- Ta3TiVC5 (tantalum titanium vanadium carbide) (R3m, no. 160): DFT (PBEsol) density of states within about 0.4 eV of the Fermi level 0.351 states/eV per atom
- Ni-Cu compound Ni3Cu2 (R-3m, no. 166): optB88-vdW net magnetic moment 0.29 μB per atom
- HfNi6Si4 (P-6m2), neutral Si vacancy (9-fold site), 33-atom cell: SG4 (remark: doubtful: the average over energy may be far from the value at the Fermi level itself, and can even change the other way) density of states within about 0.4 eV of the Fermi level 0.518 states/eV per atom
- YAlO2S (P4mm): MACE-MPA-0 (machine-learned potential) elastic constant C44 49.49 GPa, Poisson's ratio (Hill average) 0.261
- La3PSe2 (Immm, no. 71), V_La^0 (site 1 of 2), 30-atom cell, μi = μi(pure element): MACE-MPA-0 (machine-learned potential) formation energy 2.65 eV
- Na4SnSe4 (sodium tin selenide) (P-421c, no. 114), (001) facet, 3.6 Å thick layer: PET-MAD-S 1.6 (machine-learned potential) surface energy 0.32 J/m²
- Zr-Pd-Ni-Al compound Zr2Pd3NiAl2 (P3m1, no. 156), (11-20) facet, 4.2 Å thick layer: HISS work function 4.31 eV
- PbSnSe2 (P4/nmm), (100) surface, 8.7 Å film: HISS ionization potential 4.82 eV